Computed values

HISS predicts that the Cl dopant at the O site of amorphous Ga-Zn-O with cation ratio Ga:Zn = 1:5 (on the site of a host O formerly bound to Zn (1.82 Å), Zn (2.05 Å), Zn (2.12 Å) and Zn (2.18 Å)) (remark: a learned potential made the glass; not checked against measurements; one site in one model; includes a lasting rearrangement of the glass) has a reaction energy Er for occupying the vacant O site from ½Cl2 (charge state going from 0 to +1, electron chemical potential at the CBM, negative if downhill) of -2.86 eV and a reaction energy Er for occupying the vacant O site from ½Cl2 (charge state going from +2 to +1, electron chemical potential at the CBM, negative if downhill) of -3.88 eV.

rev-vdW-DF2 predicts that an ordered monolayer of the carboxylic acid C13H26O2 (R-COOH → RCOO* + ½ H2, R = dodecyl) on bare WC(0001), ending in W (4.55 molecules per nm², 1 per cell) (remark: this kind of calculation missed its lab check; a carboxylate has bent over, and binds through its carbon too) has an adlayer thickness from the outermost atom of the uncoated surface to that of the adsorbates, disregarding hydrogen of 14.0 Å.

r²SCAN ΔSCF on HSE06 geometries predicts that an O atom (bonded to 1 O at 1.45 Å and 2 Zn at 1.99 to 2.04 Å; bonded to the added O; 2.5 Å into the amorphous InGaZnO4 from the interface) at interstitial O (charge 0; 1.7 Å into the amorphous InGaZnO4 from the interface) in a stack of amorphous SiO2 film on amorphous InGaZnO4 (remark: atoms' shifts narrowly missed their lab check; one small model of the interface) has a defect-induced shift in the O 1s binding energy of the same atom of 1.25 eV.

r²SCAN gives an O atom (bonded to 3 Ga; 1.98 Å from the defect) at interstitial H (charge -1; as a hydroxyl; nearest metals Zn at 2.3 Å, Ga at 2.4 Å, Zn at 2.9 Å, Ga at 2.9 Å and Ga at 3.1 Å) in amorphous gallium zinc oxide with an atomic Ga:Zn ratio of 2:1 (remark: not checked against measurements; a learned potential made the glass; metals trap two of the electrons; includes a lasting rearrangement of the glass; without the cell's charged background, about 0.2 eV higher per unit of positive charge; with the core hole its sign may differ) an initial-state O 1s core-level binding energy shift relative to the O average in the defect-free film of 0.72 eV and an initial-state O 1s core-level binding energy shift relative to the same atom in the defect-free structure of 0.06 eV.

rev-vdW-DF2 on r²SCAN+rVV10 geometries predicts that one Kr atom in Al3O3N in the amorphous state (most favorable site in one cell, center to nearest glass atom 2.48 Å before insertion, shortest contact after insertion 2.75 Å for Kr–O) (remark: not checked against measurements; a learned potential made the glass) has a gas insertion energy E_ins (w.r.t. the free gas, negative for binding) of 1.75 eV.

TASK on r²SCAN geometries predicts that 4H-SiC (P63mc) with Be on 2.78% of the Si sites (1.3×10²¹ cm⁻³) (periodic array of neutral dopants, site beside 4 C (hexagonal), at the undoped r2SCAN lattice, site symmetry 3m, no spin-orbit coupling) (remark: not checked against measurements; another form is close in energy, and other methods may prefer it) has a distance of the Fermi level below the top of the valence band when as many holes are added to the undoped host's rigid bands of 0.321 eV and a DOS(EF) of the pristine host under equivalent rigid-band hole doping of 1.3e+22 per eV per cm³.

r²SCAN on r²SCAN+rVV10 geometries gives a free-standing (101) slab of tetragonal (P42/nmc) Hf0.5Zr0.5O2 with 6 cation layers (orientation referred to a 3.6 × 3.6 × 5.2 Å cell, alternate Hf and Zr planes, clean slab, 1 Mg replacing Hf and 1 O vacancy per 45 Å² lateral cell, dopants at the surface cation layer) (remark: the same calculation in r2SCAN+rVV10 missed its lab check; the doped film is only metastable; includes the doped film's leaving its phase with the dopants in the middle) a Mg dopant segregation energy from the center of the film (negative favors segregation) of -0.061 eV per Mg.

PBEsol predicts that chlorine at the (20-21)[1-210] symmetric tilt grain boundary in hcp ruthenium (Γ = 1/0.72 atoms/nm²) (remark: only its sign in r2SCAN was checked against measurements) has a Δ(2γ_int) per solute atom in the Rice-Wang model, solute at its most stable site on either fracture surface (negative = embrittling) of -4.87 eV.

r²SCAN ΔSCF on HSE06 geometries gives an added P atom (bonded to 2 O at 1.54 to 1.70 Å and 1 P at 2.36 Å; 0.4 Å into the InP from the interface) at P on In's site (charge 0; 0.4 Å into the InP from the interface) in a stack of Al2O3 on the In-terminated InP(001) surface (remark: atoms' shifts narrowly missed their lab check; one small model of the interface; this charge may be bound only by the small cell) a P 2p core-level shift relative to the mean binding energy inside defect-free InP of 2.60 eV.

ωB97X-D3(BJ) predicts that the transition state of the gas-phase ligand exchange GeH4 + Al(CH3)2Cl → GeH3Cl + AlH(CH3)2 (singlet path) has a bond-forming Al···H distance of 1.67 Å and a Mayer bond order of the incipient Al···H bond of 0.52.

TASK on r²SCAN geometries predicts that cubic BN (F-43m) with Be on 6.25% of the B sites (5.3×10²¹ cm⁻³) (periodic array of neutral dopants, at the undoped r2SCAN lattice, no spin-orbit coupling) (remark: not checked against measurements) has a number of free holes per dopant atom of 1.

harmonic transition-state theory on r²SCAN+rVV10//rev-vdW-DF2 gives the decomposition of the ZnF adsorbate to Zn and F adatoms on platinum (111) (remark: the same calculation in rev-vdW-DF2 missed its lab check on barriers) a log10 of the forward rate constant in s⁻¹ at 200 °C of -2.4, a log10 of the forward rate constant in s⁻¹ at 300 °C of 0.1, a log10 of the forward rate constant in s⁻¹ at 400 °C of 1.8 and a log₁₀(k_−1/s⁻¹), reverse step, per site with θ = 1 for each reacting adsorbate, T = 300 °C of 11.2.

HISS gives Ga interstitial near the amorphous Al2O3/amorphous InGa3Zn2O8 interface (6.8 Å into the amorphous InGa3Zn2O8 from interface 1, bonded to 4 O at charge +3, bonded to 1 In + 3 O at charge +1) (remark: one site in one model; one charge is only metastable; includes a wider rearrangement of the stack; not converged with the cell's size; the same calculation in HSE06 missed its lab check) a (+3/+2) charge transition level above the VBM of amorphous InGa3Zn2O8 of 4.99 eV.

harmonic transition-state theory on RPBE//rev-vdW-DF2 gives the reaction Mo(cyclo[CCHCHCHCH])(CO)2(NO)* → Mo(CO)2(NO)* + cyclo[CCHCHCHCH]* on Mo(321) a log₁₀(k_−1/s⁻¹), reverse step, per site with θ = 1 for each reacting adsorbate, T = 300 °C of -3.2.

ωB97X-D3(BJ) gives the gas-phase abstraction Mo((CH3)3CN)2(N(CH3)2)2 + OH → Mo(CH3C(CH2)(CH3)N)((CH3)3CN)(N(CH3)2)2 + H2O (remark: a species has a lower, rearranged form) a q_Mo (Hirshfeld, product 1) of 0.76 e.

r²SCAN+rVV10 gives a shorted capacitor of tetragonal (P4mm) PbZr0.5Ti0.5O3 (001) between Cu(001) electrodes (16 cation planes thick, ending in (Zr,Ti)O2 below and PbO above, ordered alloy, fcc Cu strained to fit the film, single domain, polarized toward the top interface, planes counted from the interface that the polarization points away from) (remark: not checked against measurements) an average cation charge from Bader analysis in cation layer 13 of 2.46 e, an average cation charge from Bader analysis in cation layer 14 of 1.40 e, an average cation charge from Bader analysis in cation layer 15 of 2.47 e and an average cation charge from Bader analysis in cation layer 16 of 0.96 e.

r²SCAN gives Pd impurity in hexagonal molybdenum monocarbide [P-6m2] (Δμi ≤ 0 and vacancy E_f ≥ 0 as the only bounds on the rich limits, no limits from other compounds) (remark: this method missed its lab check; this route is in doubt) an activation energy for C-vacancy-mediated diffusion at equilibrium under Mo-rich conditions, referenced to the most stable site of 7.04 eV and an activation energy for C-vacancy-mediated diffusion at equilibrium under C-rich conditions, referenced to the most stable site of 8.33 eV.

r²SCAN+rVV10 gives a surface Ir atom (bonded to 9 Ir, and to O and C of the adsorbate; 1.2 Å below the adsorbate-free surface's top heavy atom) beside intact adsorbed Co(CO)3(NO) on Ir(111), with a quarter layer of O in fcc hollows (2×2) (coverage 0.98 per nm²) (remark: partly dissociated, with a bond stretched by over 18%; at best metastable, as a reacted form is lower) a shortest Ir–Ir bond length of 2.65 Å, a maximum Ir–Ir bond length of 2.77 Å, a surface–adsorbate Ir–O bond length of 2.23 Å and a surface–adsorbate Ir–C bond length of 2.56 Å.

RPBE gives S migration along the coincidence-lattice interface of Cu(111) with Si-terminated 3C-SiC(111) (domain-matched at 13:9 surface unit cells, 13.9° twist, SiC carrying strains of -1.4% and -1.4%) (remark: the same calculation in r2SCAN missed its lab check; an idealized interface; may depend on the cell's width) a change in diffusion activation energy from bulk to boundary (direction of lowest activation energy) of 0.61 eV and an activation energy in the easiest direction minus the bulk value, plus the segregation energy of -0.66 eV.

r²SCAN predicts that a Zn atom (bonded to 4 O; 3.04 Å from the defect) at interstitial H (charge +1; as a hydroxyl; nearest metals Ga at 2.5 Å, Zn at 2.6 Å, In at 3.0 Å, Zn at 3.0 Å and Zn at 3.1 Å) in a-In–Ga–Zn–O with cation ratio In:Ga:Zn = 1:3:6 (remark: such values missed their lab check; a learned potential made the glass) has a ⁶⁷Zn NQCC (C_Q) of -24.0 MHz and an EFG tensor asymmetry of 0.21.

transition-state theory on r²SCAN+rVV10 predicts that one Xe atom in standard-density a-SiO2 network prepared by the bond-switch technique (at one cell's bottleneck, in a ring of 7 Si and 7 O atoms, centred 2.21 Å from the nearest atom of the undisturbed glass, closest contact Xe to O 2.74 Å) (remark: not checked against measurements; the glass is a bond-switching model; uncertain by an order of magnitude or more; a real film may be far more permeable) has a base-10 logarithm of the gas permeability of that cell in mol/(m·s·Pa) at 25 °C in the dilute limit of -53.2, a base-10 logarithm of the gas permeability of that cell in mol/(m·s·Pa) at 200 °C in the dilute limit of -38.9, a base-10 logarithm of the gas permeability of that cell in mol/(m·s·Pa) at 400 °C in the dilute limit of -31.7 and a base-10 logarithm of the gas permeability of that cell in mol/(m·s·Pa) at 900 °C in the dilute limit of -24.4.

HSE06 predicts that H at an interstitial site neighboring N replacing O in alpha-quartz germanium oxide [P3121] (charge +1, spin 1/2, about C1 symmetry, nucleus: O with 2 Ge at 1.74 to 1.75 Å, 3.28 Å from the atom with the most spin) has an oxygen-17 hyperfine interaction tensor eigenvalue closest to zero of -0.89 MHz, an oxygen-17 hyperfine interaction tensor eigenvalue with the middle absolute value of -0.91 MHz, a largest-magnitude principal value of the ¹⁷O hyperfine tensor of -4.28 MHz and a core spin-polarisation contribution to A_iso(¹⁷O) of 0.70 MHz.

r²SCAN gives t-phase HfO2 (space group P42/nmc) with 9.38 cation% Ga and 9.38 cation% V (unstressed, disorder represented by a single Hf26Ga3V3O64 quasirandom cell) (remark: the same calculation in r2SCAN+rVV10 missed its lab check; the tetragonal cell is distorted, and is tetragonal only on average) an energy relative to the polar o-phase (Pca2_1) of -32.3 meV per formula unit.

r²SCAN predicts that ZnO in the zinc blende structure with Se on 8.33% of anion sites (variable-cell relaxation to zero stress, Zn48O44Se4 supercell) (remark: the same calculation in HSE06 missed its lab check) has a calculated band-gap energy (counting any defect levels) of 0.83 eV.

HSE06 (partly with r²SCAN force constants) + T-matrix and Boltzmann transport gives As replacing Te in zinc telluride (q = -1, defect density 1×10²⁰ cm⁻³, without phonon-carrier scattering) (remark: the same calculation in r2SCAN missed its lab check on dopants that give free carriers; the defect's scattering is probably a little low) a lattice contribution to the thermal conductivity at 200 K of 24.8 W/mK, a lattice contribution to the thermal conductivity at 400 K of 11.6 W/mK and a lattice contribution to the thermal conductivity at 600 K of 7.07 W/mK.

DD-PBE0 on HSE06 geometries gives Al replacing Si in zircon-type ZrSiO4 (charge 0, spin 1/2, about Cs symmetry, nucleus: Al with 4 O at 1.70 to 1.82 Å, part of the defect, 1.82 Å from the atom with the most spin) (remark: a lower, rearranged state exists; the sign means little, as η is near 1) a ²⁷Al CQ of 13.6 MHz.

harmonic transition-state theory on RPBE//rev-vdW-DF2 gives bond scission in adsorbed SiCl2OCH(CH3)2 yielding SiClOCH(CH3)2* + Cl* on the Si/Ti-terminated (131) plane of the C54 polymorph of TiSi2 (Miller indices for a < b < c) a log10 of the forward rate constant in s⁻¹ at 200 °C of 12.5, a log10 of the forward rate constant in s⁻¹ at 300 °C of 12.5, a log10 of the forward rate constant in s⁻¹ at 400 °C of 12.5 and a log₁₀(k_−1/s⁻¹), reverse step, per site with θ = 1 for each reacting adsorbate, T = 300 °C of 3.7.

r²SCAN+rVV10 predicts that a (110) superlattice of perovskite SrTiO3 and SrHfO3 (1 and 3 cation planes in turn, stress-free, space group P21) (remark: not checked against measurements) has an O character of the VBM of 0.95, a Ti character of the CBM of 0.74, a Hf character of the CBM of 0.16 and an O character of the CBM of 0.06.

PBEsol on HSE06 geometries predicts that Ti replacing Hf neighboring S replacing O in monoclinic hafnium dioxide (charge +1, spin 1/2, on the O site with 3 Hf at a mean 2.08 Å, about C1 symmetry, nucleus: S with 1 O at 2.27 Å, 1 Ti at 2.32 Å and 3 Hf at 2.49 to 2.87 Å, part of the defect and with the most spin) (remark: this charge is never the stable one) has an e²Qq/h of ³³S of -29.3 MHz and a Voronoi spin population of the atom of 0.465 electrons.

HSE06 ΔSCF on r²SCAN geometries predicts that Ga replacing Zr neighboring C replacing O in monoclinic zirconium oxide [P21/c] (charge -3, on the O site with 4 Zr at 2.15 to 2.27 Å, atom: Zr with 6 O at 2.07 to 2.31 Å and 1 C at 2.18 Å, 2.2 Å from the defect) (remark: such values missed their lab check, which had only other elements) has a ΔBE(Zr 3d) vs. defect-free bulk of -1.75 eV.

r²SCAN + T-matrix and Boltzmann transport predicts that C on Se's site in zinc-blende ZnSe [F-43m] (charge -2, no free-carrier scattering, 1e20 defects/cm³) (remark: this method missed its lab check on dopants that give free carriers; the defect's scattering is probably a little low) has a mean phonon scattering rate at 0.5 THz due solely to defect-induced IFC changes of 0.027 ns⁻¹, a mean phonon scattering rate at 1 THz due solely to defect-induced IFC changes of 0.54 ns⁻¹, a mean phonon scattering rate at 1.5 THz due solely to defect-induced IFC changes of 6.9 ns⁻¹, a mean phonon scattering rate at 2 THz due solely to defect-induced IFC changes of 54 ns⁻¹ and a mean phonon scattering rate at 3 THz due solely to defect-induced IFC changes of 93 ns⁻¹.

HSE06 ΔSCF on r²SCAN geometries predicts that an O atom (of a hydroxyl; neighbours Zn at 2.06 Å (which has 4 O), Ga at 2.07 Å (6 O), In at 2.50 Å (4 O); H at 0.971 Å; 0.97 Å from the defect) at interstitial H (charge -1; as a hydroxyl; nearest metals Ga at 2.4 Å, Zn at 2.5 Å, In at 2.6 Å, Zn at 2.8 Å and Zn at 2.8 Å) in a-In–Ga–Zn–O with cation ratio In:Ga:Zn = 1:3:2 (remark: a learned potential made the glass; metals trap two of the electrons, and in HSE06 such forms are almost never as stable as charge +1; without the cell's charged background, about 0.2 eV higher per unit of positive charge) has an O 1s chemical shift in binding energy, referenced to the average of all O sites in the defect-free film of 1.33 eV.